DFT results

[DFT-PBE] SrMg (space group Pm-3m), (110) surface, 14.8 Å film: surface energy = 0.49 J m-2
[PET-OMat-S (machine-learned potential)] Al2GaN3 (space group P-3m1), neutral point defect N_i, 24-atom cell, from the pure elements: formation energy = 4.26 eV
[DFT-PBEsol] NbO8TiW2 (space group Pmmm): cell parameter a = 2.806 angstrom, length of lattice vector b = 6.832 angstrom, length of lattice vector c = 6.886 angstrom, density = 8.005 g cm⁻³, mean nearest-neighbour (NN) spacing = 1.978 angstrom, average nearest-neighbor distance around W (CN = 6) = 2.006 angstrom
[DFT (LDA)] AgBr4Sb (space group P2/m), neutral point defect Ag_i, 24-atom cell, from the pure elements (remark: doubtful: it includes the strain energy of another functional's geometry): formation energy = 1.23 eV